Relaxed structures from a DFT study of a Ge dangling bond (backed by two Ge and one O) near the interface of Al2O3 on Ge(001)

They can include metastable forms and reference structures, such as a clean host or a free molecule. Learned potentials proposed many of the starting structures, and made any amorphous part.

A reaction's end (Al52Ge96H5O90, charge -1), relaxed in r2SCAN:
243
Lattice="11.3521 0 0 0 11.3521 0 0.9681 0.4424 29.8057" pbc="T T T"
O 8.515 8.752 0.079
Ge 5.022 10.571 0.426
Ge 2.061 1.96 0.522
Ge 4.396 4.233 0.476
Ge 7.479 1.425 0.687
Ge 10.599 4.881 0.736
Ge 1.079 6.544 0.81
Ge 7.46 7.446 0.831
Ge 9.875 9.71 0.874
Ge 3.359 0.322 1.892
Ge 5.979 2.941 1.915
Ge 0.305 3.038 1.922
Ge 3.084 5.745 1.954
Ge 5.838 8.802 1.983
Ge 8.854 5.859 2.102
Ge 0.245 8.478 2.068
Ge 8.78 0.071 2.189
Ge 1.764 10.125 3.221
Ge 4.476 7.257 3.337
Ge 10.294 1.557 3.391
Ge 7.348 4.412 3.37
Ge 4.646 1.597 3.5
Ge 1.773 4.309 3.465
Ge 7.347 10.005 3.543
Ge 10.199 7.234 3.621
Ge 0.376 0.139 4.781
Ge 8.813 2.979 4.785
Ge 5.948 5.858 4.784
Ge 3.095 8.688 4.766
Ge 5.996 0.135 4.912
Ge 3.177 2.949 4.906
Ge 0.33 5.751 4.87
Ge 8.786 8.651 4.973
Ge 1.712 7.247 6.241
Ge 4.535 10.056 6.248
Ge 1.751 1.522 6.29
Ge 7.433 1.567 6.277
Ge 4.576 4.429 6.258
Ge 10.233 4.365 6.255
Ge 7.363 7.203 6.307
Ge 10.267 10.108 6.254
Ge 8.855 0.155 7.693
Ge 0.299 2.957 7.672
Ge 5.997 2.997 7.673
Ge 3.147 5.837 7.666
Ge 8.827 5.785 7.68
Ge 0.294 8.65 7.672
Ge 5.959 8.659 7.684
Ge 3.161 11.459 7.7
Ge 4.589 1.549 9.103
Ge 10.26 1.561 9.118
Ge 1.727 4.395 9.087
Ge 7.436 4.373 9.103
Ge 4.561 7.237 9.091
Ge 10.23 7.223 9.113
Ge 1.727 10.047 9.086
Ge 7.406 10.075 9.101
Ge 3.119 2.938 10.51
Ge 8.821 2.943 10.537
Ge 6.017 5.826 10.46
Ge 11.673 5.811 10.538
Ge 3.144 8.645 10.493
Ge 8.807 8.643 10.536
Ge 0.343 11.489 10.488
Ge 6.027 0.167 10.551
Ge 4.595 4.392 11.819
Ge 10.271 4.334 11.936
Ge 4.549 10.07 11.887
Ge 10.232 10.144 11.879
Ge 1.707 1.518 11.994
Ge 7.464 1.545 12.043
Ge 7.34 7.236 11.96
Ge 1.746 7.268 11.955
Ge 5.946 3.023 13.322
Ge 3.231 5.787 13.258
Ge 8.814 5.757 13.278
Ge 11.671 8.79 13.29
Ge 11.584 2.861 13.45
Ge 5.985 8.77 13.36
Ge 3.167 11.431 13.384
Ge 8.922 11.455 13.465
Ge 10.272 7.257 14.541
Ge 1.894 4.259 14.614
Ge 4.548 7.25 14.723
Ge 4.723 1.416 14.75
Ge 7.466 4.316 14.782
Ge 7.646 9.852 14.834
Ge 1.665 10.143 14.903
Ge 10.136 1.626 15.124
Ge 11.837 5.84 15.738
Ge 6.559 0.365 15.959
Ge 6.301 6.073 15.989
Ge 3.156 2.728 16.106
Ge 2.798 8.336 16.13
Ge 7.92 2.444 16.364
Ge 0.561 0.428 16.543
Ge 9.083 8.152 16.48
O 1.503 7.04 16.785
O 7.521 7.173 16.769
H 11.066 5.185 16.905
O 1.77 1.895 17.079
O 6.355 3.139 17.369
O 8.97 9.672 17.362
H 5.996 11.564 17.367
H 9.985 7.349 17.474
O 3.536 9.118 17.478
O 3.565 3.544 17.641
O 5.713 5.863 17.695
O 8.68 2.321 18.061
O 11.703 10.986 18.065
O 6.431 9.153 18.205
Al 5.221 4.233 18.373
Al 1.819 3.139 18.546
Al 0.905 6.74 18.528
Al 6.574 7.348 18.531
Al 4.745 9.17 18.689
O 1.638 5.08 18.801
Al 7.015 2.424 18.97
O 11.39 3.039 18.976
Al 8.28 9.414 18.984
O 1.204 8.296 19.164
O 5.716 1.325 19.26
O 10.712 6.175 19.375
O 8.096 7.611 19.412
Al 11.661 9.767 19.359
Al 9.839 2.213 19.522
O 5.026 7.671 19.578
O 6.595 3.978 19.721
O 4.337 4.773 19.817
O 10.022 9.173 19.827
O 4.415 10.398 19.924
Al 11.186 4.557 20.038
O 7.647 10.678 20.057
O 2.464 3.006 20.209
Al 5.966 11.318 20.223
O 8.07 1.891 20.346
Al 2.677 4.929 20.312
Al 9.749 7.443 20.32
O 10.226 0.69 20.549
O 9.754 3.718 20.689
O 1.322 10.684 20.687
Al 5.592 4.425 21.118
O 2.93 6.57 21.082
Al 3.059 10.471 21.083
Al 8.511 0.32 21.342
O 1.043 4.952 21.293
Al 4.496 7.487 21.259
Al 11.585 0.432 21.639
Al 8.379 3.119 21.599
O 5.624 6.118 21.704
O 11.145 7.392 21.724
O 8.749 6.971 21.82
Al 2.693 2.39 21.855
Al 1.368 6.611 21.916
O 3.408 0.647 22.02
O 3.481 8.988 22.003
O 6.217 11.517 22.005
O 4.545 3.294 22.054
O 6.211 8.508 22.12
O 0.934 1.889 22.314
O 7.242 4.21 22.345
Al 7.045 6.975 22.279
O 8.781 1.669 22.573
O 8.466 10.341 22.673
Al 4.862 0.595 23.071
Al 10.015 7.104 23.051
Al 6.725 9.874 23.105
O 11.236 10.886 23.151
O 2.549 3.244 23.487
O 1.694 6.705 23.583
Al 4.271 3.459 23.799
Al 3.821 9.058 23.756
O 5.074 10.372 23.882
Al 0.871 2.687 24.037
O 7.364 6.437 23.955
Al 9.721 10.247 23.965
Al 7.089 4.58 24.099
O 10.359 5.785 24.23
O 9.971 8.454 24.179
O 4.8 1.83 24.316
Al 8.837 1.831 24.282
O 10.267 2.889 24.43
O 4.409 7.594 24.392
O 5.281 4.766 24.524
O 7.346 2.754 24.587
O 2.555 10.009 24.636
Al 1.016 10.906 24.55
Al 12.109 5.92 24.718
O 7.116 9.122 24.837
O 1.293 1.227 25.045
O 9 11.566 25.001
O 0.852 4.233 25.176
Al 9.914 4.398 25.391
Al 4.888 6.336 25.434
Al 7.626 7.469 25.369
O 11.196 10.062 25.587
O 8.136 4.709 25.676
Al 10.7 8.253 25.939
Al 5.15 1.472 26.056
O 12 6.972 26.141
O 6.554 11.732 26.19
Al 7.281 3.241 26.34
Al 6.398 9.973 26.273
O 9.027 7.636 26.412
Al 3.222 10.137 26.358
O 3.702 0.571 26.451
O 6.326 6.881 26.469
O 2.749 3.086 26.649
Al 2.102 1.432 26.746
O 3.758 5.87 26.716
Al 8.372 11.676 26.743
O 5.629 2.983 26.828
O 8.483 2.145 26.939
Al 0.897 3.832 26.952
O 10.434 4.049 27.047
O 2.737 8.499 26.96
O 4.857 9.595 26.959
O 1.677 10.966 27.225
Al 2.131 6.823 27.266
O 7.895 9.957 27.329
Al 11.248 10.566 27.437
O 11.922 2.16 27.485
Al 3.459 4.334 27.604
O 9.967 11.738 27.578
O 10.697 8.9 27.658
Al 10.125 2.271 27.769
O 1.766 5.077 27.86
Al 8.966 8.663 27.948
Al 6.388 6.82 28.276
Al 3.872 8.609 28.426
O 6.241 5.182 28.868
O 7.993 7.453 28.902
H 5.547 10.524 28.88
O 2.599 1.359 28.993
O 2.545 7.314 28.968
Al 2.124 11.038 28.993
O 5.24 7.786 29.064
H 10.985 5.052 29.17
O 11.759 10.791 29.301
O 9.615 2.595 29.439
O 3.953 3.77 29.359
O 3.285 9.914 29.448
O 7.323 0.743 29.665

A reaction's end (Al52Ge96H5O90, charge -1), relaxed in r2SCAN:
243
Lattice="11.3521 0 0 0 11.3521 0 0.9681 0.4424 29.8057" pbc="T T T"
O 8.517 8.753 0.078
Ge 5.015 10.578 0.422
Ge 2.057 1.962 0.523
Ge 4.394 4.236 0.481
Ge 7.476 1.429 0.685
Ge 10.59 4.887 0.733
Ge 1.073 6.548 0.81
Ge 7.456 7.451 0.829
Ge 9.874 9.714 0.874
Ge 3.352 0.326 1.894
Ge 5.973 2.942 1.917
Ge 0.293 3.041 1.918
Ge 3.074 5.746 1.956
Ge 5.827 8.806 1.976
Ge 8.844 5.862 2.102
Ge 0.236 8.479 2.073
Ge 8.771 0.072 2.188
Ge 1.75 10.13 3.222
Ge 4.463 7.263 3.335
Ge 10.28 1.563 3.39
Ge 7.335 4.418 3.371
Ge 4.634 1.603 3.503
Ge 1.756 4.313 3.465
Ge 7.331 10.009 3.54
Ge 10.184 7.239 3.624
Ge 0.358 0.144 4.782
Ge 8.796 2.984 4.786
Ge 5.93 5.862 4.784
Ge 3.079 8.691 4.766
Ge 5.979 0.137 4.912
Ge 3.158 2.953 4.908
Ge 0.311 5.753 4.871
Ge 8.765 8.656 4.976
Ge 1.693 7.251 6.241
Ge 4.514 10.061 6.248
Ge 1.729 1.529 6.292
Ge 7.413 1.572 6.278
Ge 4.554 4.436 6.26
Ge 10.213 4.369 6.259
Ge 7.338 7.209 6.31
Ge 10.247 10.114 6.256
Ge 8.835 0.165 7.697
Ge 0.275 2.961 7.678
Ge 5.972 2.998 7.673
Ge 3.124 5.841 7.671
Ge 8.8 5.79 7.681
Ge 0.269 8.651 7.671
Ge 5.928 8.661 7.688
Ge 3.134 11.461 7.7
Ge 4.556 1.555 9.103
Ge 10.234 1.571 9.13
Ge 1.697 4.403 9.094
Ge 7.4 4.382 9.103
Ge 4.523 7.25 9.104
Ge 10.204 7.224 9.114
Ge 1.691 10.058 9.085
Ge 7.382 10.078 9.094
Ge 6 0.167 10.54
Ge 3.087 2.941 10.513
Ge 8.8 2.973 10.536
Ge 5.976 5.828 10.466
Ge 11.641 5.816 10.548
Ge 3.077 8.643 10.503
Ge 8.781 8.651 10.532
Ge 11.665 11.493 10.502
Ge 4.542 4.406 11.827
Ge 4.494 10.084 11.864
Ge 10.229 10.11 11.893
Ge 1.678 1.523 12.005
Ge 7.429 1.571 12.012
Ge 10.242 4.346 11.959
Ge 7.351 7.209 11.95
Ge 1.681 7.279 11.989
Ge 5.925 3.05 13.302
Ge 3.131 5.765 13.272
Ge 8.842 5.803 13.335
Ge 5.86 8.666 13.276
Ge 11.594 8.752 13.383
Ge 3.134 11.439 13.394
Ge 8.938 11.514 13.408
Ge 11.563 2.875 13.461
Ge 7.327 10.098 14.578
Ge 4.625 1.525 14.726
Ge 1.684 4.404 14.688
Ge 4.47 7.209 14.722
Ge 10.246 7.234 14.748
Ge 7.453 4.327 14.762
Ge 1.661 10.137 14.92
Ge 10.132 1.616 15.141
Ge 6.43 0.506 15.96
Ge 6.24 6.053 15.967
Ge 8.536 8.561 15.967
Ge 3.062 2.857 16.054
Ge 11.592 5.725 16.169
Ge 2.8 8.329 16.152
Ge 7.938 2.47 16.356
Ge 0.594 0.446 16.571
O 7.413 7.264 16.657
O 1.663 7.007 16.83
H 11.511 8.677 16.765
H 10.888 9.025 16.992
O 1.771 1.917 17.069
O 9.007 9.541 17.327
O 6.371 3.133 17.372
O 3.607 9.168 17.433
H 5.939 11.51 17.353
O 3.569 3.56 17.625
O 5.76 5.843 17.704
O 8.702 2.316 18.048
O 11.723 11.057 18.123
O 6.466 9.166 18.22
Al 5.234 4.218 18.376
Al 0.99 6.74 18.54
Al 6.587 7.349 18.518
Al 1.845 3.139 18.56
Al 4.769 9.18 18.683
O 1.667 5.063 18.855
Al 7.046 2.409 18.966
O 11.42 3.032 18.984
Al 8.319 9.372 18.959
O 5.77 1.28 19.232
O 1.272 8.302 19.2
O 10.754 6.207 19.359
O 8.128 7.572 19.372
Al 11.711 9.769 19.369
Al 9.873 2.213 19.519
O 5.039 7.67 19.561
O 6.612 3.953 19.724
O 4.36 4.761 19.823
O 10.058 9.16 19.784
O 4.447 10.391 19.931
Al 11.22 4.575 20.016
O 7.703 10.651 20.048
O 2.495 2.988 20.224
Al 6.018 11.285 20.214
O 8.107 1.882 20.336
Al 2.705 4.906 20.35
Al 9.782 7.436 20.305
O 10.258 0.688 20.556
O 9.775 3.732 20.668
O 1.354 10.683 20.703
Al 5.621 4.418 21.121
O 2.961 6.553 21.103
Al 3.091 10.465 21.089
O 1.054 4.949 21.313
Al 4.52 7.483 21.251
Al 8.549 11.664 21.335
Al 11.614 0.431 21.646
Al 8.408 3.121 21.584
O 5.655 6.117 21.69
O 11.17 7.401 21.725
O 8.775 6.98 21.807
Al 2.717 2.376 21.869
Al 1.389 6.611 21.92
O 3.439 0.641 22.026
O 3.509 8.979 22.003
O 6.252 11.507 21.996
O 4.572 3.291 22.061
O 6.239 8.507 22.109
O 0.96 1.883 22.327
O 7.269 4.207 22.339
Al 7.073 6.974 22.27
O 8.806 1.671 22.566
O 8.496 10.337 22.673
Al 10.036 7.107 23.045
Al 4.899 0.591 23.066
Al 6.754 9.868 23.1
O 11.26 10.883 23.156
O 2.575 3.24 23.496
O 1.711 6.715 23.589
Al 4.297 3.454 23.805
Al 3.846 9.055 23.756
O 7.39 6.436 23.947
O 5.103 10.369 23.877
Al 0.893 2.687 24.043
Al 9.746 10.246 23.969
Al 7.112 4.579 24.093
O 10.376 5.785 24.227
O 9.99 8.452 24.182
O 4.826 1.823 24.316
Al 8.858 1.83 24.274
O 10.288 2.887 24.431
O 4.433 7.593 24.395
O 5.305 4.765 24.524
O 7.368 2.753 24.581
O 2.579 10.009 24.637
Al 1.039 10.906 24.554
Al 12.125 5.921 24.717
O 7.137 9.116 24.835
O 9.019 11.567 24.999
O 1.31 1.226 25.054
O 0.87 4.235 25.178
Al 9.932 4.398 25.388
Al 4.904 6.332 25.436
Al 7.644 7.463 25.366
O 11.214 10.061 25.588
O 8.154 4.709 25.673
Al 10.715 8.25 25.94
Al 5.168 1.467 26.057
O 12.013 6.97 26.143
O 6.571 11.727 26.186
Al 7.298 3.238 26.333
Al 6.415 9.969 26.268
O 9.042 7.631 26.413
Al 3.239 10.137 26.36
O 3.717 0.571 26.457
O 6.342 6.875 26.468
O 2.76 3.086 26.657
O 3.771 5.869 26.718
Al 8.387 11.675 26.738
Al 2.117 1.431 26.756
O 5.647 2.979 26.824
O 8.496 2.143 26.939
Al 0.909 3.832 26.955
O 10.447 4.049 27.047
O 2.752 8.499 26.962
O 4.874 9.593 26.958
O 1.69 10.963 27.229
Al 2.141 6.824 27.267
O 7.91 9.956 27.327
Al 11.261 10.565 27.437
O 11.933 2.161 27.492
Al 3.466 4.337 27.609
O 9.98 11.737 27.579
O 10.709 8.899 27.659
Al 10.136 2.271 27.77
O 1.775 5.079 27.864
Al 8.978 8.66 27.947
Al 6.396 6.817 28.275
Al 3.881 8.608 28.43
O 6.241 5.182 28.873
O 8 7.452 28.901
H 5.542 10.538 28.872
O 2.609 1.355 28.993
O 2.549 7.317 28.971
Al 2.133 11.034 28.997
O 5.249 7.784 29.066
H 10.977 5.059 29.165
O 11.767 10.791 29.305
O 9.618 2.596 29.44
O 3.954 3.77 29.363
O 3.295 9.912 29.454
O 7.318 0.75 29.665

A reaction's end (Al52Ge96H5O90, charge -1), relaxed in r2SCAN:
243
Lattice="11.3521 0 0 0 11.3521 0 0.9681 0.4424 29.8057" pbc="T T T"
O 8.521 8.754 0.071
Ge 5.021 10.595 0.4
Ge 2.062 1.967 0.502
Ge 4.398 4.24 0.478
Ge 7.473 1.435 0.677
Ge 10.585 4.9 0.716
Ge 1.072 6.552 0.809
Ge 7.457 7.454 0.834
Ge 9.876 9.715 0.877
Ge 3.35 0.329 1.873
Ge 5.969 2.942 1.912
Ge 0.28 3.037 1.876
Ge 3.071 5.746 1.951
Ge 5.819 8.816 1.954
Ge 8.842 5.863 2.095
Ge 0.234 8.479 2.075
Ge 8.765 0.076 2.178
Ge 1.749 10.139 3.208
Ge 4.459 7.274 3.316
Ge 10.275 1.573 3.366
Ge 1.738 4.303 3.437
Ge 7.33 4.424 3.357
Ge 4.623 1.604 3.491
Ge 7.321 10.013 3.523
Ge 10.177 7.239 3.62
Ge 0.348 0.151 4.75
Ge 3.071 8.695 4.743
Ge 8.785 2.983 4.758
Ge 5.92 5.87 4.761
Ge 5.974 0.14 4.896
Ge 3.138 2.954 4.886
Ge 0.304 5.744 4.854
Ge 8.756 8.665 4.961
Ge 4.533 4.446 6.226
Ge 10.195 4.366 6.24
Ge 1.687 7.249 6.211
Ge 4.504 10.065 6.228
Ge 10.239 10.133 6.231
Ge 1.712 1.529 6.272
Ge 7.407 1.581 6.255
Ge 7.328 7.216 6.29
Ge 5.936 2.999 7.623
Ge 3.11 5.845 7.646
Ge 0.248 8.64 7.618
Ge 8.824 0.173 7.675
Ge 0.255 2.958 7.662
Ge 8.785 5.795 7.658
Ge 5.916 8.666 7.67
Ge 3.123 11.463 7.677
Ge 1.682 10.027 9.032
Ge 4.536 1.571 9.076
Ge 10.214 1.57 9.124
Ge 1.68 4.412 9.064
Ge 7.355 4.385 9.051
Ge 4.514 7.247 9.086
Ge 10.192 7.238 9.082
Ge 7.367 10.091 9.072
Ge 5.967 5.834 10.443
Ge 11.667 11.461 10.444
Ge 5.978 0.182 10.511
Ge 3.055 2.949 10.489
Ge 8.754 2.996 10.489
Ge 11.621 5.821 10.513
Ge 3.076 8.647 10.48
Ge 8.759 8.649 10.503
Ge 4.534 4.405 11.799
Ge 10.199 4.368 11.913
Ge 7.326 7.231 11.944
Ge 4.488 10.099 11.853
Ge 10.21 10.112 11.852
Ge 1.652 1.496 11.964
Ge 7.402 1.579 11.985
Ge 1.676 7.275 11.958
Ge 10.938 2.298 13.041
Ge 3.211 5.84 13.23
Ge 5.908 3.057 13.287
Ge 8.782 5.778 13.3
Ge 5.848 8.69 13.272
Ge 11.603 8.774 13.332
Ge 3.101 11.425 13.366
Ge 8.94 11.535 13.383
H 1.024 3.568 13.923
Ge 7.337 10.097 14.574
Ge 4.632 1.479 14.684
Ge 10.159 7.31 14.65
Ge 7.45 4.298 14.769
Ge 1.967 4.453 14.775
Ge 4.491 7.247 14.753
Ge 1.619 10.164 14.911
Ge 10.085 1.57 15.265
Ge 11.737 5.922 15.833
Ge 6.41 0.482 15.967
Ge 6.261 6.047 15.982
Ge 8.538 8.58 16.011
Ge 3.155 2.771 16.139
Ge 2.765 8.376 16.155
Ge 7.931 2.434 16.402
Ge 0.578 0.412 16.632
O 7.462 7.232 16.681
O 1.44 7.107 16.85
H 11.025 5.207 16.996
O 1.793 1.917 17.121
H 5.808 11.444 17.305
O 6.409 3.133 17.401
O 9.101 9.488 17.372
O 3.56 9.119 17.493
O 3.628 3.523 17.684
O 5.776 5.841 17.721
O 8.715 2.294 18.11
O 11.798 10.941 18.144
O 6.478 9.15 18.201
Al 5.27 4.217 18.411
Al 6.608 7.341 18.533
Al 1.857 3.14 18.587
Al 0.996 6.739 18.602
Al 4.784 9.167 18.692
O 1.713 5.079 18.81
Al 7.064 2.4 19.008
O 11.423 3.048 19.009
Al 8.361 9.36 18.983
O 5.784 1.274 19.244
O 10.752 6.183 19.341
O 1.302 8.27 19.29
O 8.144 7.566 19.393
Al 11.732 9.733 19.435
Al 9.874 2.205 19.56
O 5.069 7.669 19.582
O 6.628 3.95 19.749
O 4.384 4.767 19.846
O 10.076 9.142 19.836
O 4.466 10.383 19.938
Al 11.2 4.562 20.056
O 7.722 10.639 20.056
O 2.504 3.006 20.245
Al 6.037 11.278 20.222
Al 2.725 4.92 20.343
Al 9.786 7.417 20.329
O 8.101 1.871 20.394
O 10.27 0.684 20.575
O 9.776 3.72 20.714
O 1.37 10.675 20.742
Al 5.638 4.415 21.149
O 2.982 6.556 21.112
Al 3.112 10.466 21.105
O 1.069 4.969 21.288
Al 4.544 7.486 21.274
Al 8.549 11.651 21.37
Al 8.418 3.1 21.642
Al 11.626 0.433 21.673
O 5.667 6.113 21.715
O 11.17 7.376 21.726
O 8.783 6.957 21.823
Al 2.74 2.381 21.886
Al 1.407 6.623 21.923
O 3.465 0.645 22.031
O 3.527 8.979 22.015
O 6.28 11.504 22.004
O 4.59 3.281 22.078
O 6.256 8.501 22.121
O 0.979 1.887 22.34
Al 7.084 6.967 22.292
O 7.276 4.202 22.362
O 8.834 1.65 22.607
O 8.511 10.321 22.693
Al 4.924 0.593 23.074
Al 10.045 7.095 23.061
Al 6.77 9.857 23.122
O 11.273 10.886 23.176
O 2.592 3.243 23.509
O 1.715 6.716 23.591
Al 4.314 3.449 23.825
Al 3.86 9.058 23.77
O 5.121 10.368 23.881
O 7.409 6.432 23.964
Al 9.765 10.24 23.992
Al 0.913 2.684 24.065
Al 7.124 4.577 24.116
O 10.389 5.774 24.235
O 10.009 8.444 24.19
O 4.845 1.817 24.329
Al 8.877 1.822 24.317
O 4.448 7.588 24.389
O 10.304 2.885 24.451
O 5.318 4.764 24.538
O 7.383 2.754 24.594
O 2.593 10.011 24.645
Al 1.053 10.909 24.576
Al 12.138 5.918 24.725
O 7.151 9.109 24.848
O 9.031 11.552 25.022
O 1.329 1.228 25.073
O 0.888 4.234 25.186
Al 9.942 4.396 25.403
Al 4.915 6.335 25.443
Al 7.661 7.459 25.384
O 11.221 10.059 25.597
O 8.165 4.709 25.691
Al 10.73 8.248 25.952
Al 5.185 1.46 26.072
O 12.026 6.969 26.146
O 6.588 11.721 26.201
Al 7.312 3.236 26.349
Al 6.433 9.963 26.284
O 9.061 7.628 26.424
Al 3.252 10.137 26.37
O 3.733 0.567 26.468
O 6.353 6.875 26.474
O 2.775 3.089 26.662
O 3.778 5.874 26.717
Al 2.139 1.433 26.79
O 5.665 2.971 26.834
Al 8.401 11.666 26.762
O 8.524 2.139 26.926
Al 0.922 3.833 26.963
O 2.764 8.498 26.961
O 4.887 9.584 26.954
O 10.462 4.053 27.056
O 1.702 10.958 27.233
Al 2.151 6.826 27.272
O 7.926 9.947 27.339
O 11.945 2.163 27.503
Al 11.274 10.563 27.453
Al 3.474 4.345 27.613
O 9.993 11.735 27.6
O 10.73 8.894 27.669
Al 10.151 2.272 27.781
O 1.785 5.082 27.867
Al 8.998 8.656 27.966
Al 6.41 6.815 28.282
Al 3.892 8.602 28.433
O 6.252 5.179 28.869
O 8.012 7.444 28.903
H 5.544 10.556 28.851
O 2.629 1.352 28.964
O 2.56 7.32 28.971
Al 2.147 11.03 29.003
H 10.968 5.1 29.143
O 5.262 7.783 29.067
O 3.966 3.776 29.348
O 11.783 10.791 29.313
O 9.616 2.613 29.438
O 3.313 9.91 29.452
O 7.326 0.763 29.63
